gaseous Mg(iPr-amd)2, name: bis(N,N'-diisopropylacetamidinato)magnesium by ωB97X-D3(BJ) → magnesium–nitrogen distance (centre to ligand) 2.050 Å, smallest nitrogen–magnesium–nitrogen angle 66 °, largest N–Mg–N bond angle 135 °
gaseous Mg(NEt2)(OH), name: (diethylamido)(hydroxo)magnesium by ωB97X-D3(BJ) → distance between Mg and N 1.899 Å, distance between Mg and O 1.767 Å, N–Mg–O angle 180 °
gaseous Mg(NH2)(OtBu), name: amido(tert-butoxo)magnesium by ωB97X-D3(BJ) → distance between Mg and N 1.886 Å, distance between Mg and O 1.767 Å, N–Mg–O angle 180 °
gaseous Mg(NH2)2 by PBE0-D3(BJ) → central-atom-to-ligand Mg-N distance 1.886 Å, intrinsic atomic orbital partial charge on the central magnesium 1.63 e, Q_Bader of the central Mg 1.70 e